{"compound": "La2LiO6Ru", "space_group": "P2_1/c", "method": "PBEsol+SOC", "remark": "not the ground state", "magnetic moment [μB per atom]": 0.30}
{"compound": "B2 MnNi", "space_group": "Pm-3m", "system": "+3% uniaxial strain parallel to [001]", "method": "GGA-PBEsol", "magnetic moment [μB per atom]": 2.16}
{"compound": "CuIO6Sr", "space_group": "P312", "system": "+1.5% uniaxial strain parallel to [1-100]", "method": "optB88-vdW+U", "magnetic moment [μB per atom]": 0.22}
{"compound": "NiO (nickel oxide)", "space_group": "R-3m", "system": "-2% uniaxial strain parallel to [1-100]", "method": "GGA-PBEsol", "magnetic moment [μB per atom]": 0.00}
{"compound": "Co4FePd", "space_group": "P3m1", "method": "LAK", "magnetic moment [μB per atom]": 1.76}
{"compound": "CoFe2", "space_group": "P-3m1", "system": "+1.5% equibiaxial strain in (0001)", "method": "HSE", "magnetic moment [μB per atom]": 2.51}
{"compound": "MnS2", "space_group": "Pa-3", "method": "LDA", "magnetic moment [μB per atom]": 0.33}
{"compound": "F6MnSr", "space_group": "R-3m", "method": "N12", "magnetic moment [μB per atom]": 0.38}
{"compound": "FeGe2LaMn", "space_group": "I-4m2", "system": "cell parameters taken from LaMnFeSi2", "method": "LAK", "remark": "doubtful: a control may not isolate what it is meant to, or may not be quite as described", "magnetic moment [μB per atom]": 1.24}
{"compound": "Fe3Cd", "space_group": "Cmmm", "method": "HSE", "remark": "doubtful: a reported test of magnetic order or of stability may not show what is said of it", "magnetic moment [μB per atom]": 2.19}
{"compound": "RhNiCu2", "space_group": "Fm-3m", "method": "WC", "magnetic moment [μB per atom]": 0.30}
{"compound": "hexagonal tricobalt nitride", "method": "r²SCAN", "magnetic moment [μB per atom]": 0.93}
{"compound": "Pd5V2Zn", "space_group": "I4/mmm", "method": "LDA", "magnetic moment [μB per atom]": 0.53}
{"compound": "Mn8SeTe7", "space_group": "P3m1", "method": "r²SCAN", "remark": "not the ground state", "magnetic moment [μB per atom]": 2.50}
{"compound": "AgGaMn2Se4", "space_group": "I-42m", "method": "PBEsol+SOC", "remark": "not the ground state", "magnetic moment [μB per atom]": 1.25}
{"compound": "FeRhPt4", "space_group": "Amm2", "method": "HSE", "magnetic moment [μB per atom]": 1.12}
{"compound": "Hf2IrMn3", "space_group": "R-3m", "method": "AM05", "remark": "not the ground state", "magnetic moment [μB per atom]": 0.92}
{"compound": "CrLi8", "space_group": "I4/mmm", "system": "cell parameters taken from CrAu8", "method": "HSEsol", "magnetic moment [μB per atom]": 0.57}
{"compound": "CoFe4Ni", "space_group": "P2/m", "method": "GGA-PBEsol", "magnetic moment [μB per atom]": 2.14}
{"compound": "CrIn2O8Sb", "space_group": "Cmmm", "system": "cell parameters taken from MoIn2SbO8", "method": "r²SCAN-L", "magnetic moment [μB per atom]": 0.08}
{"compound": "Bi4GdLa3Y4", "space_group": "C2/m", "method": "HSE", "magnetic moment [μB per atom]": 0.71}
{"compound": "Mn2OsSi", "space_group": "Pmmm", "system": "-1.2% equibiaxial strain in (100)", "method": "OFR2", "remark": "doubtful", "magnetic moment [μB per atom]": 0.50}
{"compound": "ZrV2O", "space_group": "Cmmm", "method": "HSE", "remark": "doubtful: it relaxed to a cell whose proportions differ from the given one's by over 8%", "magnetic moment [μB per atom]": 0.29}
{"compound": "BaFeO5Sr2", "space_group": "Immm", "method": "GGA-PBEsol", "remark": "doubtful: the k-mesh, or the interpolation on it, may be too coarse", "magnetic moment [μB per atom]": 0.31}
{"compound": "TbCu2Al3", "space_group": "P6/mmm", "method": "optB86b-vdW+U+SOC", "magnetic moment [μB per atom]": 1.01}
{"compound": "Mg3VO4", "space_group": "P2/c", "method": "r²SCAN", "magnetic moment [μB per atom]": 0.00}
{"compound": "DyIrSi3", "space_group": "I4mm", "system": "under uniaxial strain of +2% in the [100] direction, other dimensions fixed", "method": "HSE", "magnetic moment [μB per atom]": 0.99}
{"compound": "AsFe5", "space_group": "Cmmm", "method": "PBEsol+SOC", "magnetic moment [μB per atom]": 1.64}
{"compound": "Bi3GaMn2", "space_group": "P-4m2", "method": "LDA", "magnetic moment [μB per atom]": 1.14}
{"compound": "Rb2MoI4Br2", "space_group": "I4/mmm", "method": "GGA-PBEsol", "magnetic moment [μB per atom]": 0.22}
{"compound": "Ni2In-type CoGeMn", "experiment": "saturation moment per atom = 0.9 μB (Ni2In type)", "method": "r²SCAN+SOC", "magnetic moment [μB per atom]": 1.44}
{"compound": "B2CoFe2", "space_group": "P2/m", "method": "HSE03", "remark": "doubtful: the cell isn't fully relaxed", "magnetic moment [μB per atom]": 1.51}